compound, system, theory, remark, result
a-La2Hf2O7, "reaction La-O + NH3 → La-NH2 + H-O of one molecule with one La-O bond, reaction at one typical 2.57 Å bond, where the attacked La has 6 O ligands and the departing O binds 4 La at 97°, 98° and 146° to that bond", PBE0-D3(BJ) on r²SCAN+rVV10 geometries, a learned potential made the glass, calculated zone-centre energy gap of the cell prior to the molecule's arrival 5.87 eV
amorphous GeS2, "reaction Ge-S + NH3 → Ge-NH2 + H-S of one molecule with one Ge-S bond, at one 2.23 Å bond picked as typical, with the attacked Ge bonded to 4 S, and the leaving S to 2 Ge at an angle of 109° to the bond", PBE0-D3(BJ) on r²SCAN+rVV10 geometries, a learned potential made the glass; a higher saddle may lie on the way, calculated E_g(Γ) at the transition state 2.79 eV
a-LaAlO3, "reaction Al-O + H2 → Al-H + H-O of one molecule with one Al-O bond, at one 1.78 Å bond chosen for a low-energy saddle point, where the Al under attack has 4 O neighbours and the leaving O has 3 Al and 1 La, its other bonds lying at 91°, 92° and 175° to this one", PBE0-D3(BJ) on r²SCAN+rVV10 geometries, a learned potential made the glass, "calculated zone-centre energy gap of the cell prior to the molecule's arrival 6.04 eV; calculated E_g (supercell, Γ, pre-reaction complex) 6.10 eV"
a-ZnSnO3, "reaction Sn-O + HF → Sn-F + H-O of one molecule with one Sn-O bond, at one 2 Å bond of the attacked SnO5 unit, selected for low transition-state energy, the leaving O bound to 2 Sn and 1 Zn at 126° and 132° from the bond", r²SCAN+rVV10, a learned potential made the glass, calculated zone-centre energy gap of the cell prior to the molecule's arrival 1.22 eV
BPSG oxide with atomic ratios B/Si = 3/14 and P/Si = 2/14 (simulation cell Si28B6P4O75), "reaction P-O + H2S → P-SH + H-O of one molecule with one P-O bond, single representative site, bond length 1.56 Å, bond angle 134° at the leaving O, nearest neighbors 4 O for the attacked P and 1 P and 1 Si for the leaving O", PBE0-D3(BJ) on r²SCAN+rVV10 geometries, the glass is a bond-switching model; the highest of 2 saddles; a higher saddle may lie on the way, calculated E_g(Γ) at the transition state 4.14 eV
a-Hf2Si2O5N2, "reaction Hf-O + HCl → Hf-Cl + H-O of one molecule with one Hf-O bond, attack on Hf with 3 O and 2 N neighbours at one 2.24 Å bond selected for a low-lying transition state, the departing O having 1 Si and 2 Hf neighbours at 110° and 112° to the bond", PBE0-D3(BJ) on r²SCAN+rVV10 geometries, a learned potential made the glass; the molecule falls apart with no barrier; the attacked bond doesn't fully break, calculated cell bandgap at the Γ point after the reaction 4.88 eV
a-InGaZnO4, "reaction Zn-O + NH3 → Zn-NH2 + H-O of one molecule with one Zn-O bond, typical Zn–O bond of 1.97 Å, with 5 O around the attacked Zn and 1 Ga, 1 Zn and 1 In on the leaving O, at angles of 99° and 126° to the bond", r²SCAN+rVV10, a learned potential made the glass, "calculated zone-centre energy gap of the cell prior to the molecule's arrival 1.32 eV; calculated E_g (supercell, Γ, pre-reaction complex) 1.38 eV"
a-SrTiO3, "reaction Sr-O + H2 → Sr-H + H-O of one molecule with one Sr-O bond, site picked for a low product: 2.47 Å bond, attacked Sr coordinated by 8 O, leaving O coordinated by 1 Ti and 2 Sr at 102°, 117° to the bond", PBE0-D3(BJ) on r²SCAN+rVV10 geometries, a learned potential made the glass; reducing the cations instead may be far more favourable; the attacked bond doesn't fully break, calculated cell bandgap at the Γ point after the reaction 5.09 eV
"H-containing amorphous SiBCN (8 at.% H, simulated as Si28B24N54C8H10)", "reaction B-N + HBr → B-Br + H-N of one molecule with one B-N bond, one representative bond, d(B–N) = 1.44 Å, attacked B bound to 2 N + 1 C, leaving N to 1 H + 2 B, angles to the bond at N = 104°, 114°", PBE0-D3(BJ) on r²SCAN+rVV10 geometries, the glass is a bond-switching model; this glass's gap and easiest reactions may be those of defects; the molecule splits at another bond first, calculated cell bandgap at the Γ point after the reaction 4.49 eV
a-TiO2, "reaction Ti-O + CH3OH → Ti-OCH3 + H-O of one molecule with one Ti-O bond, attack at the Ti of one TiO6 unit, 1.97 Å bond taken as typical, leaving O shared by 3 Ti at 102° and 145° to this bond", r²SCAN+rVV10, a learned potential made the glass; the attacked bond doesn't fully break, calculated E_g(Γ) at the transition state 2.73 eV; calculated cell bandgap at the Γ point after the reaction 2.67 eV
a-ZrSiO4, "reaction Zr-O + NH3 → Zr-NH2 + H-O of one molecule with one Zr-O bond, for cleavage of one 1.98 Å bond selected for a low transition-state energy, where the attacked Zr has 6 O neighbors and the departing O has 2 Zr neighbors, with an Zr–O–Zr angle of 103°", PBE0-D3(BJ) on r²SCAN+rVV10 geometries, a learned potential made the glass, "calculated zone-centre energy gap of the cell prior to the molecule's arrival 6.17 eV; calculated E_g (supercell, Γ, pre-reaction complex) 6.17 eV"
amorphous La2Si2O7, "reaction La-O + HCl → La-Cl + H-O of one molecule with one La-O bond, at one 2.51 Å bond picked as typical, with the attacked La bonded to 7 O, and the leaving O to 1 Si and 2 La at angles of 97° and 136° to the bond", PBE0-D3(BJ) on r²SCAN+rVV10 geometries, a learned potential made the glass; the molecule falls apart with no barrier; the attacked bond doesn't fully break, calculated cell bandgap at the Γ point after the reaction 7.10 eV
amorphous SiOCN with 11% H (modelled as Si40O40N18C10H14), "reaction Si-O + CH3OH → Si-OCH3 + H-O of one molecule with one Si-O bond, at one 1.68 Å bond picked for a low product, with the attacked Si bonded to 2 O, 1 N and 1 C, and the leaving O to 2 Si at an angle of 153° to the bond", PBE0-D3(BJ) on r²SCAN+rVV10 geometries, the glass is a bond-switching model, "calculated zone-centre energy gap of the cell prior to the molecule's arrival 6.46 eV; calculated E_g (supercell, Γ, pre-reaction complex) 6.46 eV; calculated E_g(Γ) at the transition state 6.40 eV; calculated cell bandgap at the Γ point after the reaction 6.49 eV"
a-Si2N2O, "reaction Si-O + CH3OH → Si-OCH3 + H-O of one molecule with one Si-O bond, attack at the Si of one SiO3N1 unit, 1.63 Å bond picked for low saddle-point energy, leaving O shared by 2 Si with a bridging angle of 122°", r²SCAN+rVV10, a learned potential made the glass; the attacked bond doesn't fully break, calculated E_g(Γ) at the transition state 4.18 eV; calculated cell bandgap at the Γ point after the reaction 4.14 eV
a-GeSe, "reaction Ge-Se + HF → Ge-F + H-Se of one molecule with one Ge-Se bond, for cleavage of one 2.55 Å bond selected for a low transition-state energy, where the attacked Ge has 2 Se neighbors and the departing Se has 2 Ge neighbors, with an Ge–Se–Ge angle of 107°", PBE0-D3(BJ) on r²SCAN+rVV10 geometries, a learned potential made the glass, "calculated zone-centre energy gap of the cell prior to the molecule's arrival 1.92 eV; calculated E_g (supercell, Γ, pre-reaction complex) 1.94 eV"